First-principles data

## a-Si₃N₄ with an areal density of 4.3 per nm² for NH₂ and 4.3 per nm² for NH, (cyclopentadienyl)trimethoxohafnium adsorbed on a full inhibitor layer of acetylacetone (enol) (bound by Hacac + NH2* → C5H7O2* + NH3; 3.4 per nm²), A = 1.16 nm² per cell
rev-vdW-DF2//r2SCAN+rVV10 results
remark: not checked against measurements; one patch of a glass that a learned potential made; the slab has a lower form
E_ads of the molecule (negative = bound): -0.78 eV

## Lu4Ni13C4 (space group Cmmm), r2SCAN structure, axes c < a < b
r2SCAN + SOC + Boltzmann transport with a constant mean free path results
remark: the same calculation in r2SCAN missed its lab check
apparent Hall density at T = 295 K based on the magnitude of the average R_H: 5.11 ×10²² cm⁻³
295 K Hall mobility per nm of MFP: 0.467 cm2/V·s

## quartz (SiO₂) (space group No. 154), B on the Si site adjacent to B on the Si site, global-minimum configuration found for each charge state
r2SCAN results
remark: not checked against measurements
relaxation volume ΔV_rel of the -1 charge state, Fermi energy at the valence band edge: -25.5 Å³
ΔV_rel (q = -1, E_F = E_C): -40.4 Å³

## adsorbed SiHCl₃ on silicon-terminated MoSi₂(101̄1) (hexagonal polymorph)
r2SCAN+rVV10//rev-vdW-DF2 results
remark: the same calculation in rev-vdW-DF2 missed its lab check on binding energies
adsorption Gibbs free energy ΔG_ads(T, p) at T = 200 °C and p = 10 Pa, harmonic approximation: 0.77 eV
adsorption Gibbs free energy ΔG_ads(T, p) at T = 300 °C and p = 10 Pa, harmonic approximation: 1.00 eV
adsorption Gibbs free energy ΔG_ads(T, p) at T = 400 °C and p = 10 Pa, harmonic approximation: 1.23 eV

## amorphous oxide of In and Zn in the atomic ratio 5:1, Zn atom (bonded to 5 O at 2.02 to 2.07 Å), non-defective cell, melt-quench realization 1
LAK on r2SCAN geometries results
remark: such values missed their lab check; a learned potential made the glass
⁶⁷Zn C_Q: 18.2 MHz

## β-Ga₂O₃ (space group No. 12), Mg on the Ga site adjacent to an O vacancy, charge -1, on the O site with 3 Ga at 1.84 to 1.94 Å and the Ga site with 6 O at 1.94 to 2.07 Å, atom: Mg with 5 O at 1.97 to 2.09 Å, part of the defect
HSE06 ΔSCF on r2SCAN geometries results
remark: such values missed their lab check, which had only other elements; the frozen core may make Mg's shifts 10 to 20% too large
Mg 2p binding energy minus that of magnesium substituting for gallium in charge state -1: 0.46 eV

## aqueous Si-N scission with H₃PO₄ as the etching species (Si(NH₂)₃-NHSi(CH₃)₃ cluster for SiCN), explicit solvation by 3 further H2O, 1 mol dm⁻³ etchant, associative mechanism as an alternative to the lowest route found
ωB97M-V/SMD//B3LYP-D4 results
remark: this method missed its lab check; ωB97M-V's Si-N barriers are far below those from measured etch rates
ΔG‡(25 °C, largest rise from reactants or any earlier minimum): 49.3 kJ mol⁻¹

## aluminum nitride AlN (space group No. 186), wurtzite, (112̄2)[112̄3̄] shear, all other stress components relaxed
r2SCAN results
length of the most stretched Al–N bond at 0% shear strain: 1.887 Å
length of the most stretched Al–N bond at 1.4% shear strain: 1.890 Å
length of the most stretched Al–N bond at 3.5% shear strain: 1.895 Å
length of the most stretched Al–N bond at 7% shear strain: 1.902 Å
length of the most stretched Al–N bond at 10.5% shear strain: 1.907 Å
length of the most stretched Al–N bond at 12.2% shear strain: 1.909 Å

## ruthenium silicide RuSi (space group No. 221), self-supporting film (orientation (110), thickness 0.62 nm), 3 monolayers, 300 K, transport along [001]
RPBE on rescaled r2SCAN geometries results
remark: not checked against measurements
ballistic-limit G/W (chemical potential shift Δμ = -0.2 eV): 8.01 G₀/nm
ballistic-limit G/W (chemical potential shift Δμ = -0.1 eV): 7.72 G₀/nm
ballistic-limit G/W (chemical potential shift Δμ = +0.1 eV): 7.77 G₀/nm
ballistic-limit G/W (chemical potential shift Δμ = +0.2 eV): 7.41 G₀/nm

## Ba-doped polar orthorhombic HfO₂ (Pca2₁) with Ba on 6.25% of cation sites and charge-compensating vacancies on 3.12% of O sites, zero stress, single Hf₃₀Ba₂O₆₂ SQS, single domain, axis 1 ∥ long axis, axis 3 ∥ P (fluorite reference)
LDA results
remark: not checked against measurements
e33 piezoelectric coefficient: -1.60 C m⁻²
e31 piezoelectric coefficient: -1.27 C m⁻²
e32 piezoelectric coefficient: -1.71 C m⁻²
e15 piezoelectric coefficient: -0.21 C m⁻²
e24 piezoelectric coefficient: 0.50 C m⁻²

## amorphous Al₂O₃ surface with an OH density of 7.2 nm⁻², reaction Mo(CO)6 → Mo(CO)5* + CO at a full inhibitor layer of ethanol (bound by EtOH + OH* → C2H5O* + H2O; 5.4 per nm²), A = 1.11 nm² per cell
optB88-vdW//r2SCAN+rVV10 results
remark: not checked against measurements; a higher saddle may lie on the way; a surface atom is drawn up, over an unknown barrier; an unconfirmed saddle; one patch of a glass that a learned potential made; the slab has a lower form
transition-state energy relative to the separated reactants: 2.01 eV
activation barrier from the adsorbed state: 2.77 eV

## elementary step *Al(CH₃)₂ + *MoOCl₃ → *Al(CH₃)₂Cl + *MoOCl₂ on the Mo(110) surface
RPBE//rev-vdW-DF2 results
remark: this method puts whole depositions too far uphill
Δ_rE for separately adsorbed species: -0.04 eV